Calculated properties

| compound | symmetry | system | functional | remark | result |
|---|---|---|---|---|---|
| rutile GeO2 | - | substitutional W impurity at the Ge site, charge state +2, free-carrier scattering neglected, defect concentration 1 × 10²⁰ cm⁻³, T = 300 K, RTA | PBEsol (partly with r²SCAN force constants) + T-matrix and Boltzmann transport | the same calculation in r2SCAN missed its lab check on dopants that give free carriers; the defect's scattering is probably a little low; rough, as a distortion around the defect is nearly unstable | frequency up to which the spectral thermal conductivity integrates to 50% of κ_lat 3.7 THz; phonon mean free path at 50% cumulative thermal conductivity 40 nm |
| amorphous In-Ga-Zn oxide (In:Ga:Zn = 1:2:1) | - | O atom (bonded to 3 In and 1 Ga; to 3 In without the defect; 2.99 Å from the defect) at interstitial H (charge -1; as H on metal; nearest metals Zn at 1.6 Å, Ga at 1.8 Å, Ga at 2.6 Å, Ga at 3.2 Å and In at 3.2 Å) | LAK on r²SCAN geometries | such values missed their lab check; a learned potential made the glass; usually not the lowest form at this charge; includes a lasting rearrangement of the glass | C_Q(¹⁷O) 1.62 MHz |
| reaction CH4* → CH3* + H* on Si-terminated PtSi(011) (axes b < a < c) precovered with 3.8 CH3 per nm² | - | lateral cell area: 1.58 nm² | RPBE//rev-vdW-DF2 | - | activation energy from the adsorbed reactant 1.63 eV; reverse activation energy relative to the separately adsorbed products 2.43 eV; ETS − E(gas-phase reactant) 1.72 eV; transition-state energy relative to that on the clean surface, both referenced to the gas phase 0.21 eV |
| amorphous 1:3:2 indium-gallium-zinc oxide | - | Zn atom (bonded to 4 O; 2.57 Å from the defect) at interstitial H (charge +1; as a hydroxyl; nearest metals Ga at 2.4 Å, Zn at 2.6 Å, Ga at 2.7 Å, Ga at 2.9 Å and Zn at 3.0 Å) | LAK on r²SCAN geometries | such values missed their lab check; a learned potential made the glass | zinc-67 quadrupolar coupling C_Q 17.1 MHz |
| isolated AlN(0001) slab of 7 cation planes built from the P6_3mc wurtzite phase | - | 2×2 cell, 3 OH⁻ on the positive face and 3 H⁺ on the negative face, 1 In substituting Al per 33 Å² cell, dopants in the middle layers | r²SCAN+rVV10 | not checked against measurements; sensitive to the arrangement of H; the k-mesh can miss a band edge | ionization potential (IP) on the positive-polarization side 5.38 eV; ionisation potential at the negatively polarised face 3.74 eV; EA (positive polar face) 2.43 eV; Eea (negatively polarised face) 0.79 eV; calculated band gap (counting any surface states) 2.95 eV |
| interstitial hydrogen close to the interface between pseudomorphic In0.5Ga0.5As and InP(001) | - | depth 8.9 Å in In0.5Ga0.5As from interface 1, As-bonded (1) at charge +1, Ga-bonded (1) at charge -1 | r2SCAN meta-GGA | one site in one model; the same calculation in HSE06 missed its lab check | spacing of the (q/q−1) and (q+1/q) charge transition levels, U_eff = ε(q/q−1) − ε(q+1/q), at q = 0 -0.57 eV |
| amorphous MgSiO3 | - | one Ar atom, at one cell's lowest site, centred 2.3 Å from the nearest atom of the undisturbed glass, closest contact Ar to O 2.86 Å, at rest | r²SCAN+rVV10 | a learned potential made the glass; bonds of the glass change | Bader topological charge of Ar -0.03 e; largest shift in position of a host atom 0.56 Å; energy cost of deforming the glass 0.22 eV |
| lone Bi adatom on stepped Pd(111) at the B step (triangular microfacet) | - | - | transition-state theory on PBEsol | the same calculation in r2SCAN+rVV10 missed its lab check on barriers; the program warned about an electronic state; the prefactor is assumed, and may be tenfold off | push-out rate per path for descending the step at 25 °C 7.9e+08 s⁻¹; push-out rate per path for descending the step at 100 °C 3.6e+09 s⁻¹; push-out rate per path for descending the step at 250 °C 2e+10 s⁻¹; push-out rate per path for descending the step at 400 °C 5.3e+10 s⁻¹ |
| fivefold site of ScF3(100) | - | reaction Sc* + en(g) → Sc(en)* (en = ethylenediamine) at a top Sc atom (originally bonded to 5 F), A = 1.62 nm² per surface cell | HSE06-D3(BJ)//r²SCAN+rVV10 | not checked against measurements; includes a rearrangement of the surface | ΔE_rxn for the ligand-uptake step -2.45 eV |
| Si(100)-(2×1), with one NH2 and one H on each dimer, and every NH2 on the same side of the row | - | C atom (bonded to 3 H and C; one of 3 alike) of intact adsorbed GaEt3, coverage 0.85 per nm² | r²SCAN+rVV10 | - | min. C-H bond distance 1.09 Å; d_max(C–H) 1.10 Å; C–C bond length 1.53 Å; height relative to the topmost heavy atom of the surface before adsorption 2.3 Å |
| GaSb | F-43m | recoiling Ga atom, bonded to 4 Sb, 144-atom cell at 0 K, kicked along [0.34 0.92 -1], 49° from pointing at a bonded neighbour, on a line that passes 1.1 Å from the Ga atom 4.2 Å ahead, one trajectory after a recoil of 6.91 eV | r²SCAN molecular dynamics | - | PKA kinetic energy at t = 655.11 fs 0.04 eV |
| freestanding Hf0.5Zr0.5O2 membrane with (001) faces and 3 cation layers, derived from the polar oIII polymorph (Pca2_1) | - | polar c axis, alternating Hf/Zr planes, (1×2) surface cell, 1 O²⁻ added to the positive face and as many removed from the negative face per 53 Å² | r²SCAN+rVV10 | not checked against measurements | energy of the uncleaved crystal above the bulk monoclinic phase (space group P21/c) 39.3 meV per cation |